| formula | case | theory | remark | result |
|---|---|---|---|---|
| m-ZrO<sub>2</sub> (011) slab in vacuum (P21/c, 16 cation layers) | without adsorbed species | PBEsol on r2SCAN+rVV10 geometries | not checked against measurements | γ<sub>surf</sub> (mean of both faces) 1.49 J/m^2; relative energy ΔE referenced to monoclinic P21/c bulk 220.4 meV per cation; unsigned vacuum potential jump ΔV<sub>vac</sub> between opposite faces 0.00 eV |
| free-standing (101) slab of polar orthorhombic (Pca21) Hf<sub>0.5</sub>Zr<sub>0.5</sub>O<sub>2</sub> with 4 cation layers | polar c axis, layer-by-layer Hf/Zr ordering, coverage of 3 H<sub>2</sub>O on each face with 1 H⁺ relocated from the positive to the negative face, both per 37 Å² | r2SCAN+rVV10 | not checked against measurements | γ<sub>surf</sub> (mean of both faces, relative to the crystal and free H2O at 0 K) -0.11 J/m^2; energy measured from the monoclinic (P21/c) bulk and a reservoir of free H<sub>2</sub>O at 0 K -22.3 meV per cation; E<sub>rel</sub> of the parent crystal (reference: bulk monoclinic P21/c) 38.7 meV per cation; change in total energy per cell when the adsorbate-free film takes up H<sub>2</sub>O (negative if stabilizing) -10.013 eV |
| free-standing (101) slab of polar orthorhombic (Pca21) HfO<sub>2</sub> with 8 cation layers | spontaneous polarization along c, positive termination gains 1 F⁻ and negative termination has 1 O swapped for F, both per 36 Å² | PBEsol on r2SCAN+rVV10 geometries | not checked against measurements | γ<sub>surf</sub> (mean of both faces, relative to the crystal and free HF and H2O at 0 K) 1.07 J/m^2; formation energy relative to bulk monoclinic P21/c and gas-phase HF and H<sub>2</sub>O at 0 K 363.4 meV per cation; E<sub>rel</sub> of the parent crystal (reference: bulk monoclinic P21/c) 60.0 meV per cation; reaction energy per pair of surface charges added to the bare film, consuming HF and releasing H<sub>2</sub>O (negative = favorable) -4.094 eV; vacuum level offset ΔE<sub>vac</sub> (positive polar face minus negative polar face) -0.58 eV |